DFT results

At the PET-MAD-S 1.6 (machine-learned potential) level, ZrTiNbN3 (Imm2) shows a lowest zone-center optical phonon frequency (negative if imaginary) of 29.88 cm^-1. According to GGA-PBE, Ag₂Al₃Ni (P4/mmm, no. 123) has a lowest zone-center optical phonon frequency (negative if imaginary) of 58.11 cm^-1.